crystal  space group  method  result
trigonal Zr<sub>2</sub>HfGeC<sub>4</sub>  P3m1  r²SCAN  density 6.531 g/cm³; mean distance to the nearest neighbour 2.115 Å; lattice constant a 3.505 Å; lattice constant c 11.51 Å; mean distance from the Ge site to its 4 nearest neighbours 2.092 Å
Ni2CoIn3  Cmmm  r²SCAN  density 8.498 g/cm³; mean distance to the nearest neighbour 2.583 Å; lattice constant a 5.145 Å; lattice constant b 9.228 Å; lattice constant c 4.287 Å; mean distance from the Co site to its 10 nearest neighbours 2.613 Å